Computed values

compound	space group	system	method	remark	result
O vacancy decorated with 2 F atoms near the amorphous Al2O3/amorphous In3GaZn2O8 interface	-	0.4 Å into the amorphous In3GaZn2O8 from interface 1	HSE	one site in one model; a lower structure may be missing; not checked against measurements	binding energy (positive if bound) relative to 2 free F atoms (Fermi level at the VBM of amorphous In3GaZn2O8) 3.72 eV; binding energy (positive if bound) relative to 2 free F atoms (Fermi level at mid-gap of amorphous In3GaZn2O8) 5.98 eV; binding energy (positive if bound) relative to 2 free F atoms (Fermi level at the CBM of amorphous In3GaZn2O8) 8.25 eV
the reaction OH* → H* + O* on Mo(321)	-	-	harmonic transition-state theory on r²SCAN+rVV10//rev-vdW-DF2	the same calculation in rev-vdW-DF2 missed its lab check on barriers	log10 of the forward rate constant in s⁻¹ (200 °C) 4.9; log10 of the forward rate constant in s⁻¹ (300 °C) 6.3; log10 of the forward rate constant in s⁻¹ (400 °C) 7.3; log10 of the backward rate constant in s⁻¹ (300 °C, per site at unit coverages) -1.8
monoclinic HfO2	-	vacancy–Sn complex (Va_{O}–Sn_{Hf}), in its lowest form at each charge	DD-r²SCAN	the supercell may bias an open shell's anisotropy; not checked against measurements	lowest principal value of the elastic dipole (positive if it expands the crystal) (charge -1, Fermi level at the valence band top) 4.8 eV; middle principal value of the elastic dipole (positive if it expands the crystal) (charge -1, Fermi level at the valence band top) 6.7 eV; highest principal value of the elastic dipole (positive if it expands the crystal) (charge -1, Fermi level at the valence band top) 11.2 eV
ZrO2 (polar orthorhombic Pca2₁) doped with Cd on 9.38% of the cation sublattice and charge-balanced by vacancies on 4.69% of O sites	-	stress-free, one quasi-random Zr29Cd3O61 cell, single domain, axis 1 the long one and 3 along the polarization as counted from fluorite	GGA-PBEsol	not checked against measurements; the polar phase is strongly distorted	elastic constant C44 57 GPa; elastic constant C55 50 GPa; elastic constant C66 65 GPa
rutile SnO2	P42/mnm	interstitial C	r²SCAN with HSE06 band edges + a hydrogenic model with r²SCAN's band mass	a lower state may be missing; the host's gap may be too narrow	transition level above valence band (+1/0) 2.83 eV; transition level below conduction band (+1/0) 0.02 eV
the gas-phase dissociation MoHCl3⁺ → MoCl3 + H⁺	-	-	ωB97M-V//ωB97X-D3(BJ)	not checked against measurements	dissociation energy at 0 K 6.78 eV
gaseous Si(OMe)4	-	name: tetramethoxysilane	binary-encounter-Bethe (BEB) theory on Hartree-Fock orbitals with an ωB97M-V threshold	not checked against measurements	electron-impact ionization rate coefficient (Maxwellian electrons, kT = 2 eV) 2.2e-16 m³/s; electron-impact ionization rate coefficient (Maxwellian electrons, kT = 3 eV) 2.2e-15 m³/s; electron-impact ionization rate coefficient (Maxwellian electrons, kT = 5 eV) 1.7e-14 m³/s; electron-impact ionization rate coefficient (Maxwellian electrons, kT = 10 eV) 1.1e-13 m³/s
α-AlF3(11-20)	-	reaction Al* + 3 F* + SiH4(g) → Al vacancy + AlHF2(g) + SiH3F(g) at a top Al atom (originally bonded to 5 F), 1.39 nm² cell	rev-vdW-DF2//r²SCAN+rVV10	r2SCAN+rVV10 missed its lab check on which materials etch	overall reaction energy per atom removed 3.94 eV